Calculated properties

With r²SCAN, we obtain for a thin film exposing the (100) face of GeSbV (thickness: approx. 7 Å, indexing: ordered cell) an electronic density of states near the Fermi level (within about 0.2 eV) of 0.321 states/eV per atom, a spin polarization P close to the Fermi level of -64.38 % and a maximum site-projected spin moment of 1.874 μ_B.

Calculations on GeS2Se2Sn in P2_1/m, No. 11 with EV93 yield a reciprocal of the direction-averaged inverse hole effective mass of 0.679 m_e.

Calculations on Rb incorporated on the K sublattice in Cl2IK in P6_3/mmc, No. 194 (1 of 8 replaced) with PBEsol yield a substitution energy E_sub of -0.04 eV.

With PET-MAD-S 1.6 (machine-learned potential), we obtain for Ca2IrRhAl in Imm2 a cell volume per atom of 20.5 Å³ per atom.